VTaC2 (space group P4/mmm, tetragonal) by AM05 → volume 10.0 Å³/atom
delafossite PdCoO2, biaxially strained by +1% in the (0001) plane by LDA → volume 9.9 Å³/atom